First-principles data

At the DFT (PBEsol) level, AgNaF2 [Pm] shows a formation enthalpy of -1.78 eV atom⁻¹.